First-principles data

At the DFT-r2SCAN level, Ba7Ru4O15Br2 in R-3m, No. 166 shows a Ru–O nearest-neighbor distance of 1.87 Å, a Ba–O nearest-neighbor distance of 2.55 Å and a Ba–Br nearest-neighbor distance of 3.31 Å. According to DFT-r2SCAN, ScTiAu6 in Pmm2, No. 25 has a smallest gold–gold separation d_min of 2.80 Å, a Ti–Au nearest-neighbor distance of 2.82 Å and a Sc–Au nearest-neighbor distance of 2.86 Å. According to r2SCAN+rVV10, Li3ScI6 in C2, No. 5 has a Li–I nearest-neighbor distance of 2.89 Å and a Sc–I nearest-neighbor distance of 2.89 Å. At the DFT-r2SCAN level, AgAu2Zn in P4/mmm, No. 123 shows an Au–Zn nearest-neighbor distance of 2.70 Å and an Ag–Au nearest-neighbor distance of 2.91 Å.